First-principles data

Task: estimate the r2SCAN with spin–orbit coupling result for Cs2NaTiOF5 (I4mm).
Answer: valence spin splitting 0.00 meV and conduction spin splitting 0.00 meV

Q: What does r2SCAN with spin–orbit coupling give for barium indium antimonide (Ba5In2Sb6) (Pbam, No. 55)?
A: The valence spin splitting is 0.00 meV, the valence spin splitting coefficient α is 0.00 eV Å, the conduction spin splitting is 0.00 meV and the conduction spin splitting coefficient α is 0.00 eV Å.

Q: What does r2SCAN with spin–orbit coupling give for calcium niobium oxide (CaNbO4) (P-1, No. 2)?
A: The valence spin splitting is 0.00 meV, the valence spin splitting coefficient α is 0.00 eV Å, the conduction spin splitting is 0.00 meV and the conduction spin splitting coefficient α is 0.00 eV Å.

Q: What does r2SCAN with spin–orbit coupling give for B4Ba7S13 (C2/c, No. 15)?
A: The valence spin splitting is 0.00 meV, the valence spin splitting coefficient α is 0.00 eV Å, the conduction spin splitting is 0.00 meV and the conduction spin splitting coefficient α is 0.00 eV Å.

Task: estimate the r2SCAN with spin–orbit coupling result for CeSSe2 (P21/m, No. 11).
Answer: valence spin splitting 0.00 meV, valence spin splitting coefficient α 0.00 eV Å, conduction spin splitting 0.00 meV and conduction spin splitting coefficient α 0.00 eV Å

Q: What does r2SCAN with spin–orbit coupling give for C14H12Cl2OS (P1, No. 1)?
A: The valence spin splitting is 0.00 meV and the conduction spin splitting is 0.00 meV.

Q: What does r2SCAN with spin–orbit coupling give for C10H8Cl2Cu2N2 (P21/c, No. 14)?
A: The valence spin splitting is 0.00 meV, the valence spin splitting coefficient α is 0.00 eV Å, the conduction spin splitting is 0.00 meV and the conduction spin splitting coefficient α is 0.00 eV Å.

Task: estimate the r2SCAN with spin–orbit coupling result for Cl4ILi (P21/c, No. 14).
Answer: valence spin splitting 0.00 meV, valence spin splitting coefficient α 0.00 eV Å, conduction spin splitting 0.00 meV and conduction spin splitting coefficient α 0.00 eV Å

Task: estimate the r2SCAN with spin–orbit coupling result for Ag2PbTiF8 (P2/m).
Answer: valence spin splitting 0.00 meV, valence spin splitting coefficient α 0.00 eV Å, conduction spin splitting 0.00 meV and conduction spin splitting coefficient α 0.00 eV Å

Task: estimate the r2SCAN with spin–orbit coupling result for LaP3Si (Pna21, No. 33).
Answer: valence spin splitting 1 meV and conduction spin splitting 1 meV

Q: What does r2SCAN with spin–orbit coupling give for Sr2CdWO6 (P21/c)?
A: The valence spin splitting is 0.00 meV, the valence spin splitting coefficient α is 0.00 eV Å, the conduction spin splitting is 0.00 meV and the conduction spin splitting coefficient α is 0.00 eV Å.

Task: estimate the r2SCAN with spin–orbit coupling result for C8H18N2NiP2S2 (P21/c, No. 14).
Answer: valence spin splitting 0.00 meV, valence spin splitting coefficient α 0.00 eV Å, conduction spin splitting 0.00 meV and conduction spin splitting coefficient α 0.00 eV Å

Task: estimate the r2SCAN with spin–orbit coupling result for bismuth indium chloride (BiInCl6) (C2, No. 5).
Answer: valence spin splitting 10 meV and conduction spin splitting 210 meV

Q: What does r2SCAN with spin–orbit coupling give for C15H18N2O (P1, No. 1)?
A: The valence spin splitting is 0.00 meV and the conduction spin splitting is 0.00 meV.

Task: estimate the r2SCAN with spin–orbit coupling result for KLi2PS4 (I-42m, No. 121).
Answer: valence spin splitting 14 meV and conduction spin splitting 0.00 meV

Task: estimate the r2SCAN with spin–orbit coupling result for C18H12Br2F4N2 (P-1, No. 2).
Answer: valence spin splitting 0.00 meV, valence spin splitting coefficient α 0.00 eV Å, conduction spin splitting 0.00 meV and conduction spin splitting coefficient α 0.00 eV Å

Task: estimate the r2SCAN with spin–orbit coupling result for BaSr2WN4 (Pmn21).
Answer: valence spin splitting 0.00 meV, valence spin splitting coefficient α 0.09 eV Å and conduction spin splitting 0.00 meV

Task: estimate the r2SCAN with spin–orbit coupling result for strontium osmium oxide (Sr2OsO6) (P21/c, No. 14).
Answer: valence spin splitting 0.00 meV, valence spin splitting coefficient α 0.00 eV Å, conduction spin splitting 0.00 meV and conduction spin splitting coefficient α 0.00 eV Å

Q: What does r2SCAN with spin–orbit coupling give for Tl2(C2H2O4)(C2O4) (P21/c, No. 14)?
A: The valence spin splitting is 0.00 meV, the valence spin splitting coefficient α is 0.00 eV Å, the conduction spin splitting is 0.00 meV and the conduction spin splitting coefficient α is 0.00 eV Å.

Q: What does r2SCAN with spin–orbit coupling give for strontium tantalum fluoride (SrTaF7) (P21/m, No. 11)?
A: The valence spin splitting is 0.00 meV, the valence spin splitting coefficient α is 0.00 eV Å, the conduction spin splitting is 0.00 meV and the conduction spin splitting coefficient α is 0.00 eV Å.

Q: What does r2SCAN with spin–orbit coupling give for AsCl3 (P212121, No. 19)?
A: The valence spin splitting is 3 meV and the conduction spin splitting is 12 meV.

Q: What does r2SCAN with spin–orbit coupling give for C16H28Cl2N4NiO8 (P-1, No. 2)?
A: The valence spin splitting is 0.00 meV, the valence spin splitting coefficient α is 0.00 eV Å, the conduction spin splitting is 0.00 meV and the conduction spin splitting coefficient α is 0.00 eV Å.

Q: What does r2SCAN with spin–orbit coupling give for BaK4O9Si3 (Ama2, No. 40)?
A: The valence spin splitting is 1 meV and the conduction spin splitting is 0.00 meV.

Task: estimate the r2SCAN with spin–orbit coupling result for Ca2CeHfN4 (P2/m).
Answer: valence spin splitting 0.00 meV, valence spin splitting coefficient α 0.00 eV Å, conduction spin splitting 0.00 meV and conduction spin splitting coefficient α 0.00 eV Å

Task: estimate the r2SCAN with spin–orbit coupling result for tin selenide (SnSe) (I4/m, No. 87).
Answer: valence spin splitting 0.00 meV, valence spin splitting coefficient α 0.00 eV Å, conduction spin splitting 0.00 meV and conduction spin splitting coefficient α 0.00 eV Å

Q: What does r2SCAN with spin–orbit coupling give for C6H10Cu4I4N8S2 (P-1, No. 2)?
A: The valence spin splitting is 0.00 meV, the valence spin splitting coefficient α is 0.00 eV Å, the conduction spin splitting is 0.00 meV and the conduction spin splitting coefficient α is 0.00 eV Å.

Q: What does r2SCAN with spin–orbit coupling give for K3Al2Bi3 (Cmcm)?
A: The valence spin splitting is 0.00 meV, the valence spin splitting coefficient α is 0.00 eV Å, the conduction spin splitting is 0.00 meV and the conduction spin splitting coefficient α is 0.00 eV Å.

Q: What does r2SCAN with spin–orbit coupling give for ClRa2Sb (R-3m, No. 166)?
A: The valence spin splitting is 0.00 meV, the valence spin splitting coefficient α is 0.00 eV Å, the conduction spin splitting is 0.00 meV and the conduction spin splitting coefficient α is 0.00 eV Å.

Task: estimate the r2SCAN with spin–orbit coupling result for C12H22Br2 (C2/c, No. 15).
Answer: valence spin splitting 0.00 meV, valence spin splitting coefficient α 0.00 eV Å, conduction spin splitting 0.00 meV and conduction spin splitting coefficient α 0.00 eV Å

Task: estimate the r2SCAN with spin–orbit coupling result for C13H15N3O8 (P-1).
Answer: valence spin splitting 0.00 meV, valence spin splitting coefficient α 0.00 eV Å, conduction spin splitting 0.00 meV and conduction spin splitting coefficient α 0.00 eV Å

Task: estimate the r2SCAN with spin–orbit coupling result for C13H9BF2N2S (Cc, No. 9).
Answer: valence spin splitting 0.00 meV and conduction spin splitting 0.00 meV

Task: estimate the r2SCAN with spin–orbit coupling result for thallium lanthanum oxide (Tl3LaO6) (P21/m, No. 11).
Answer: valence spin splitting 0.00 meV, valence spin splitting coefficient α 0.00 eV Å, conduction spin splitting 0.00 meV and conduction spin splitting coefficient α 0.00 eV Å